Simulation summary

[WC] Hf₂LaKO₆ (space group No. 38): formation energy = -3.47 eV per atom
[LDA] FeCo (space group No. 221), -1% uniaxial strain parallel to [111]: magnetic moment = 2.14 μ_B/atom; vs experiment: unstrained FeCo (Pm-3m): saturation moment per atom = 2.4 μB (nearly complete atomic order)
[PBE+D3] ordered Ba₀.₅Ca₀.₅Mg₂As₂ (space group No. 10): cell volume per atom = 25.0 Å3/atom
[PBE] ordered Si₀.₅Ge₀.₅ (space group No. 119): ρ = 4.856 g/cm³, average distance from each atom to its closest neighbor = 2.600 angstrom, lattice parameter a = 5.017 angstrom, cell length c = 2.737 angstrom, average nearest-neighbor distance at the 6-coordinate Ge site = 2.646 angstrom